## Ag<sub>2</sub>HgS<sub>3</sub>SeSi (space group Cm)
PBEsol results
lowest zone-center optical phonon frequency (negative if imaginary): 21.30 cm-1

## BaLaO<sub>4</sub>V (space group Cmcm)
PBEsol results
formation enthalpy: -2.9 eV atom⁻¹

## Ge<sub>3</sub>O<sub>8</sub>Ti (space group Pmmm), Sb at the Ge position (Sb<sub>Ge</sub>) (site 2 of 3), 1 in 9
optB86b-vdW results
remark: doubtful
calculated maximum gap around the Fermi energy: 1.472 eV

## MoNb<sub>2</sub>Ni (space group P4/mmm)
MACE-MPA-0 (machine-learned potential) results
remark: without LO-TO splitting
highest Γ-point phonon frequency: 199 cm-1

## CrFe<sub>2</sub>Rh<sub>3</sub> (space group Cmmm), (010) facet, 11.2 Å film
optB88-vdW results
remark: doubtful
vacuum work function: 4.7 eV

## ordered Mo<sub>0.5</sub>W<sub>2.5</sub>Nb (space group Cmcm)
SOGGA results
density of states within about 0.4 eV of the Fermi energy: 0.442 states/eV per atom

## Al<sub>10</sub>CuMo<sub>4</sub>Ni (space group Pmmm), Sn at the Al position (Sn<sub>Al</sub>) (next to 6 Al, 2 Cu and 4 Mo), 1 in 20
r2SCAN results
lattice parameter a: 3.764 Å
unit cell dimension b: 7.542 Å
c-axis length: 8.248 Å
average of the 12 shortest interatomic distances from the doping site: 2.828 Å
relative change in volume per atom: 1.529 %

## AlAsGaN (space group Cm), neutral Al on the Ga site (Al<sub>Ga</sub>) (next to 3 N), 36-atom cell
PBEsol results
mean radial displacement of the defect's first coordination shell (positive outward): -0.060 Å
largest displacement magnitude among host-lattice atoms: 0.075 Å

## As<sub>4</sub>Hf<sub>2</sub>Pd<sub>4</sub>Ti (space group P1), Zr at the Hf position (Zr<sub>Hf</sub>) (15-fold site), 1 in 6
r2SCAN results
lattice parameter a: 3.861 Å
unit cell dimension b: 6.499 Å
c-axis length: 7.666 Å
average of the 15 shortest interatomic distances from the doping site: 3.065 Å
relative change in volume per atom: 0.169 %

## Cr<sub>6</sub>W<sub>7</sub> (space group R-3m), (10-11) facet, 4.1 Å film
PBEsol results
magnetic moment per atom: 0.3 μB per atom

## GeI<sub>3</sub>In (space group Cmcm)
r2SCAN results
lattice parameter a: 4.391 Å
unit cell dimension b: 14.84 Å
c-axis length: 11.38 Å

## Co<sub>2</sub>Ga<sub>4</sub>Hf<sub>3</sub> (space group P3), neutral Co vacancy (V<sub>Co</sub>) (next to 3 Ga and 6 Hf), 27-atom cell, from the pure elements
PBEsol results
ΔE<sub>f</sub>: 1.9 eV

## C<sub>3</sub>N<sub>3</sub>Ti<sub>5</sub>V (space group Pm), Cl at the N position (Cl<sub>N</sub>) (next to 5 Ti and 1 V), 1 in 6
HSE06 results
substitution energy: 3.2 eV

## Cu<sub>2</sub>Sc<sub>2</sub>Sn (space group P4/mbm), (100) facet, 3.5 Å film
r2SCAN results
average nearest-neighbor distance: 2.681 Å
separation of the film's two opposite outermost atomic planes: 2.047 Å
separation of the closest pair of atoms: 2.629 Å

## FeCo3Pd3 (space group Imm2), (010) surface, 3.5 Å film
EAM (force field) results
γ<sub>surf</sub>: 1.9 J/m^2

## AuBa<sub>2</sub>P (space group Fm-3m), (110) facet, 13.8 Å film
HSE03 results
IP: 3.1 eV